DFT results

* tantalum niobium nitride (TaNb3N4) [P2_1/m], at a pressure of 3 GPa: r²SCAN electronic density of states near the Fermi level (within about 0.4 eV) 0.311 states/eV per atom
* intermetallic Ti5Ru6 [Immm], ε_biax = +2% in the (100) plane, all other strains zero: v2-sregTM electronic density of states near the Fermi level (within about 0.4 eV) 0.724 states/eV per atom
* Cd5Ir6Al [Immm]: PBEsol electronic density of states near the Fermi level (within about 0.4 eV) 0.847 states/eV per atom, VRH shear modulus G 62.95 GPa, aggregate Young's modulus Y (VRH) 170.1 GPa, Poisson's ratio (Hill) 0.351, longitudinal sound speed in the polycrystalline material 4.235 km/s, speed of sound (shear waves, polycrystal) 2.029 km/s
* Cr4SiN3 [P6_3/mmc]: PBEsol (remark: not the ground state; doubtful) electronic density of states near the Fermi level (within about 0.4 eV) 0.703 states/eV per atom, spin polarisation near the Fermi level 20.39 %, maximum atom-resolved spin moment 2.259 μ_B
* tantalum niobium molybdenum carbide (TaNb6MoC4) [P3m1]: HSE06 electronic density of states near the Fermi level (within about 0.4 eV) 0.285 states/eV per atom
* molybdenum titanium tin selenide (MoTiSn2Se8) [C2/m]: OFR2 electronic density of states near the Fermi level (within about 0.4 eV) 0.532 states/eV per atom
* W3VS3Se5 [P3m1]: r2SCAN+D3(BJ) electronic density of states near the Fermi level (within about 0.4 eV) 0.193 states/eV per atom, spin polarisation near the Fermi level -18.94 %, maximum atom-resolved spin moment 1.012 μ_B
* tetragonal pentamolybdenum trisilicide [I4/mcm], at a pressure of 6 GPa: vdW-DF2 electronic density of states near the Fermi level (within about 0.4 eV) 0.647 states/eV per atom